First-principles data

1. Co4GeSi3 [R3], at 7.5 GPa: B3LYP (remark: doubtful: the step to a band edge, which was taken from another method's bands, may not hold here) calculated minimum direct band gap 0.596 eV
2. Zn8S5Se3 [P3m1], +2% biaxial strain in the (0001) plane, other dimensions held: DFT (PBEsol) calculated minimum direct band gap 1.322 eV
3. Mg2GeSiO6 [Cc], +2.4% uniaxial strain along [010]: HSE06@PBE calculated minimum direct band gap 5.623 eV
4. Lu2Ge2O5 [P-3m1], at 4.5 GPa: r2SCAN meta-GGA calculated minimum direct band gap 0.968 eV
5. LiBiBr₄ [C2/m, #12]: GW (G₀W₀@PBE) calculated minimum direct band gap 3.920 eV
6. WMoO₆ [Fm3̄m, #225], biaxially strained by -2.4% in the (001) plane: HSE06@PBE calculated minimum direct band gap 1.500 eV
7. Cu2InGaS4 [I-4], -0.5% biaxial strain in the (001) plane: r2SCAN meta-GGA calculated minimum direct band gap 0.650 eV
8. NaICl₂ [R3̄m, #166]: GW (G₀W₀@LDA) calculated minimum direct band gap 4.045 eV